Q: What does r²SCAN give for the P self-interstitial (Pᵢ) in InP (in its lowest form at each charge)?
A: The relaxation volume in charge state 0 is 23.7 Å^3, the minimum dE_f/dε over defect orientations for biaxial tensile strain in the (001) plane, charge state 0 is -106 meV/%, the upper bound over defect orientations of the formation energy change per unit tensile biaxial strain in the (001) plane, defect charge 0 is -63 meV/%, the strain derivative of the defect formation energy for uniaxial stress along [110] (tensile strain positive), charge state 0, minimum over defect orientations is -77 meV/% and the strain derivative of the defect formation energy for uniaxial stress along [110] (tensile strain positive), charge state 0, maximum over defect orientations is 6 meV/%.

Task: estimate the ωB97X-D3(BJ) result for the transition state of the gas-phase addition MoO2F2 + SiH2Cl2 → MoO(SiH2ClO)ClF2 (singlet path).
Answer: magnitude of ν_imag 185 cm^-1 and q_Hirshfeld (first reactant fragment) 0.03 e